Compound; Symmetry; Case; Method; Result
monoclinic Ga2F3; C2/m; -; PET-MAD-S 1.6 (machine-learned potential); B0 48 GPa
orthorhombic Y2Ga4ScAlN8; Amm2; -1% uniaxial strain along [001]; DFT-HSE06; "unit cell dimension a 6.850 Å; unit cell dimension b 6.768 Å; cell length c 9.007 Å; theoretical density 5.096 g cm⁻³; mean nearest-neighbor separation 1.984 Å; minimum first-shell coordination distance d_min of Sc 2.028 Å"